DFT results

Task: estimate the r2SCAN result for Cs2RbTlPd2S4 (space group Cm).
Answer: highest zone-center phonon frequency of the computed cell 314.1 cm^-1 and ΔE_mix vs. Imm2 CsRbPdS2 and Imm2 CsTlPdS2 -3.260 meV/atom

Task: estimate the PET-MAD-S 1.6 (machine-learned potential) result for ZnSe (space group P42/mnm).
Answer: highest zone-center phonon frequency of the computed cell 227.2 cm^-1

Q: What does r2SCAN give for MgGa2O4 (space group Cmcm)?
A: The highest zone-center phonon frequency of the computed cell is 720.1 cm^-1.

Task: estimate the r2SCAN result for BeMn3Se4 (space group Cm).
Answer: highest zone-center phonon frequency of the computed cell 502.9 cm^-1 and largest local spin magnetic moment μ_spin 4.345 μB

Q: What does HSE06 give for Ca2PtAu5Al4 (space group Cmmm)?
A: The highest zone-center phonon frequency of the computed cell is 347.3 cm^-1.

Task: estimate the GFN1-xTB (tight binding) result for SnCGeSi5 (space group Pmm2).
Answer: highest zone-center phonon frequency of the computed cell 600.2 cm^-1 and ΔE_mix vs. Pmm2 Sn2GeSi5 and Pmm2 C2GeSi5 151.5 meV/atom

Task: estimate the r2SCAN result for Mg3Hf2TiIr3Al3 (space group Imm2).
Answer: highest zone-center phonon frequency of the computed cell 389.9 cm^-1 and ΔE_mix vs. F-43m MgTiIrAl and F-43m MgHfIrAl 1.195 meV/atom

Task: estimate the MACE-MPA-0 (machine-learned potential) result for NiPt3 (space group R-3m).
Answer: highest zone-center phonon frequency of the computed cell 195.7 cm^-1

Task: estimate the SevenNet-l3i5 (machine-learned potential) result for SrAl2Ga2S7 (space group P-1).
Answer: highest zone-center phonon frequency of the computed cell 474.1 cm^-1 and ΔE_mix vs. C2/c SrGa4S7 and C2/c SrAl4S7 1.928 meV/atom

Task: estimate the HSE06 result for tetragonal WO3 (space group P4/ncc) (biaxial ε_∥ = -1%, (001) plane).
Answer: highest zone-center phonon frequency of the computed cell 1110 cm^-1, strain energy 1.056 meV/atom and direction-averaged in-plane stress σ_ip (positive for tension) -1.349 GPa

Q: What does PET-MAD-S 1.6 (machine-learned potential) give for Rb2KNa3F6 (space group C2)?
A: The highest zone-center phonon frequency of the computed cell is 379.3 cm^-1.

Q: What does HSE06+D3(BJ) give for ZrSn3Se8 (space group R-3m)?
A: The highest zone-center phonon frequency of the computed cell is 265.6 cm^-1 and the ΔE_mix vs. R-3m SnSe2 and R-3m ZrSe2 is 50.46 meV/atom.

Task: estimate the PBEsol result for LiAuF2 (space group R-3m).
Answer: highest zone-center phonon frequency of the computed cell 487.3 cm^-1

Q: What does PBEsol give for SrMg2P2 (space group P-3m1)?
A: The highest zone-center phonon frequency of the computed cell is 312.0 cm^-1.

Task: estimate the r2SCAN result for HgMg3Te2Se2 (space group Cmm2).
Answer: highest zone-center phonon frequency of the computed cell 286.9 cm^-1 and ΔE_mix vs. P-43m HgMg3Se4 and P-43m HgMg3Te4 15.53 meV/atom

Task: estimate the r2SCAN result for Ag3VTe4 (space group P-43m).
Answer: highest zone-center phonon frequency of the computed cell 261.0 cm^-1, VRH Poisson's ratio 0.317, longitudinal sound velocity v_l (polycrystalline) 2.371 km/s, polycrystalline transverse sound velocity 1.227 km/s and Debye characteristic temperature from elastic data 127.8 K

Q: What does PBE0-1/3 give for Lu2O2HF (space group R3m)?
A: The highest zone-center phonon frequency of the computed cell is 1064 cm^-1 and the ΔE_mix vs. R-3m LuOH and R-3m LuOF is 13.23 meV/atom.

Q: What does HSE06 give for Mg5ZnS2Te4 (space group Cm)?
A: The highest zone-center phonon frequency of the computed cell is 334.1 cm^-1 and the ΔE_mix vs. Imm2 Zn3STe2 and Imm2 Mg3STe2 is 17.97 meV/atom.

Task: estimate the PBEsol result for ordered In0.5Ga0.5As0.75Sb0.25 (space group Cmm2).
Answer: highest zone-center phonon frequency of the computed cell 231.2 cm^-1

Task: estimate the MACE-MPA-0 (machine-learned potential) result for Cs2Ag2SiC3 (space group Pmm2).
Answer: highest zone-center phonon frequency of the computed cell 1936 cm^-1

Task: estimate the MACE-MPA-0 (machine-learned potential) result for AgIn2NiSb2 (space group F222).
Answer: highest zone-center phonon frequency of the computed cell 143.5 cm^-1

Task: estimate the SevenNet-l3i5 (machine-learned potential) result for LiNbO3-type ZnGeO3 (space group R3c).
Answer: highest zone-center phonon frequency of the computed cell 667.6 cm^-1

Task: estimate the PET-OMat-S (machine-learned potential) result for Pb2HgS2Se (space group P1).
Answer: highest zone-center phonon frequency of the computed cell 249.1 cm^-1

Task: estimate the r2SCAN+D3(BJ)-ATM result for ordered RbLiMg0.5Zn0.5Se2 (space group C222).
Answer: highest zone-center phonon frequency of the computed cell 431.5 cm^-1 and ΔE_mix vs. I-4m2 RbLiZnSe2 and I-4m2 RbLiMgSe2 3.379 meV/atom